Simulation summary

Formula; Symmetry; Method; Result; experiment
niobium trifluoride; Ibam; DFT-r2SCAN; "density ρ 3.58 g/cm^3; atomisation energy per atom 5.22 eV/atom"; NbF3 (Pm-3m): density = 4.02 g/cm³
Ni3Zn; P63/mmc; DFT-r2SCAN; enthalpy of formation -0.10 eV/atom; -